According to r2SCAN+SOC, antifluorite Na2Se has a spin-orbit splitting energy Δ_0 of the valence band of 0.34 eV, an energy separation of the spin-split valence bands of 0.00 meV, a coefficient α of the SOC-induced valence-band spin splitting of 0.00 eV Å, a spin splitting Δ_CB of 0.00 meV and a spin-splitting coefficient α for conduction electrons of 0.00 eV Å.